Computed values

Bi2Te3 (space group R3m) by rev-vdW-DF2 => ρ 7.58 g/cm^3 [experiment: Bi2Te3 (R-3m): density 7.7 g/cm³ (300 K)]
Pd4HgPb7 (space group P-43m) by DFT-r2SCAN => ρ 11.44 g/cm^3, decomposition energy (negative if stable) 20 meV/atom, cohesive energy per atom 3.25 eV/atom, total DOS at the Fermi energy 0.40 per eV per atom
ScI3 (space group P63/mmc) by r²SCAN+rVV10 => ρ 3.95 g/cm^3, decomposition energy (negative if stable) 143 meV/atom, cohesive energy per atom 3.44 eV/atom [experiment: ScI3 (R-3): density 4.7 g/cm³, cohesive energy 3.23 eV per atom (heats of formation)]
LiSb5S8 (space group P-1) by r²SCAN+rVV10 => ρ 4.28 g/cm^3, decomposition energy (negative if stable) 2 meV/atom, cohesive energy per atom 3.32 eV/atom
Mg4As2N (space group I4/mmm) by DFT-r2SCAN => ρ 3.68 g/cm^3, decomposition energy (negative if stable) 110 meV/atom, cohesive energy per atom 3.20 eV/atom, total DOS at the Fermi energy 0.51 per eV per atom
CsKTeO3 (space group P-3m1) by r²SCAN+rVV10 => ρ 4.40 g/cm^3, decomposition energy (negative if stable) -6 meV/atom, cohesive energy per atom 3.81 eV/atom
Li5Hg2Bi5 (space group I4mm) by r²SCAN+rVV10 => ρ 8.74 g/cm^3, decomposition energy (negative if stable) 31 meV/atom, cohesive energy per atom 2.18 eV/atom, total DOS at the Fermi energy 0.31 per eV per atom
Rb2ZrTe2Se (space group Cmc21) by r²SCAN+rVV10 => ρ 4.12 g/cm^3, decomposition energy (negative if stable) 34 meV/atom, cohesive energy per atom 3.86 eV/atom
CsCu2Cl3 (space group Cmcm) by r²SCAN+rVV10 => ρ 4.15 g/cm^3, decomposition energy (negative if stable) 31 meV/atom, cohesive energy per atom 3.37 eV/atom
SrNb2S4 (space group Imm2) by DFT-r2SCAN => ρ 4.48 g/cm^3
Cs2NaBP2 (space group Immm) by DFT-r2SCAN => ρ 3.01 g/cm^3, decomposition energy (negative if stable) 69 meV/atom, cohesive energy per atom 3.05 eV/atom
Heusler LuPd2Pb by DFT-r2SCAN => ρ 12.78 g/cm^3, decomposition energy (negative if stable) 11 meV/atom, cohesive energy per atom 4.56 eV/atom, total DOS at the Fermi energy 0.41 per eV per atom
Ba3Ge4 (space group Immm) by DFT-r2SCAN => ρ 5.43 g/cm^3, decomposition energy (negative if stable) 46 meV/atom, cohesive energy per atom 3.73 eV/atom, total DOS at the Fermi energy 0.54 per eV per atom
BaZnSn (space group P63/mmc) by DFT-r2SCAN => ρ 5.61 g/cm^3, decomposition energy (negative if stable) -27 meV/atom, cohesive energy per atom 2.87 eV/atom, total DOS at the Fermi energy 0.16 per eV per atom
LuTcB4 (space group P6/mmm) by DFT-r2SCAN => ρ 9.05 g/cm^3, decomposition energy (negative if stable) 227 meV/atom, cohesive energy per atom 6.34 eV/atom, total DOS at the Fermi energy 0.37 per eV per atom
TlSnCl3 (space group Cmc21) by r²SCAN+rVV10 => ρ 4.86 g/cm^3, decomposition energy (negative if stable) 30 meV/atom, cohesive energy per atom 3.16 eV/atom
Cs2Ag2Cl (space group P4/mmm) by r²SCAN+rVV10 => ρ 5.33 g/cm^3, decomposition energy (negative if stable) 120 meV/atom, cohesive energy per atom 2.65 eV/atom, total DOS at the Fermi energy 0.25 per eV per atom
Mn2Ga2S5 (space group P-3m1) by DFT-r2SCAN => ρ 3.72 g/cm^3, decomposition energy (negative if stable) 25 meV/atom, cohesive energy per atom 3.93 eV/atom [experiment: density 3.73 g/cm³ (trigonal)]
PbGe2S3 (space group Ama2) by vdW-DF3-opt2 => ρ 5.50 g/cm^3, decomposition energy (negative if stable) 29 meV/atom
MgThS3 (space group Cmcm) by DFT-PBEsol => ρ 5.64 g/cm^3
Tb3ONSe2 (space group C2/m) by DFT-r2SCAN => ρ 7.52 g/cm^3, decomposition energy (negative if stable) 2 meV/atom
K3WO3(PO4) (space group C2/m) by DFT-r2SCAN => ρ 3.97 g/cm^3, decomposition energy (negative if stable) -11 meV/atom, cohesive energy per atom 5.25 eV/atom
calcite-type NaNO3 by r²SCAN+rVV10 => ρ 2.38 g/cm^3, decomposition energy (negative if stable) -255 meV/atom, cohesive energy per atom 3.94 eV/atom [experiment: density 2260 kg/m³ (solid), cohesive energy 1795.4 kJ/mol (enthalpy of atomisation at 298.15 K)]
Cs2PtS2 (space group Immm) by r²SCAN+rVV10 => ρ 6.14 g/cm^3, decomposition energy (negative if stable) -88 meV/atom, cohesive energy per atom 3.89 eV/atom
KBa2H2I3 (space group I4/mmm) by DFT-r2SCAN => ρ 4.19 g/cm^3, decomposition energy (negative if stable) 36 meV/atom, cohesive energy per atom 3.15 eV/atom
LiSb2Te (space group P-3m1) by DFT-r2SCAN => ρ 5.88 g/cm^3, decomposition energy (negative if stable) 335 meV/atom, cohesive energy per atom 2.37 eV/atom, total DOS at the Fermi energy 0.41 per eV per atom
LiCeON (space group P4/nmm), nonmagnetic calculation by r²SCAN+rVV10 => ρ 6.05 g/cm^3, cohesive energy per atom 5.32 eV/atom
NiGeSe (space group F-43m) by DFT-PBEsol => ρ 7.03 g/cm^3, total DOS at the Fermi energy 0.22 per eV per atom
MgPd2Cu (space group I4/mmm) by DFT-r2SCAN => ρ 8.80 g/cm^3, decomposition energy (negative if stable) -11 meV/atom, cohesive energy per atom 3.93 eV/atom, total DOS at the Fermi energy 0.22 per eV per atom
Y2MgCBr4 (space group P-3m1) by rev-vdW-DF2 => ρ 4.50 g/cm^3
KFeF3 (space group Cmmm) by r²SCAN+U => ρ 3.61 g/cm^3, decomposition energy (negative if stable) -21 meV/atom
CsHgCl3 (space group I4/mcm) by r²SCAN+rVV10 => ρ 4.85 g/cm^3, decomposition energy (negative if stable) -8 meV/atom, cohesive energy per atom 2.59 eV/atom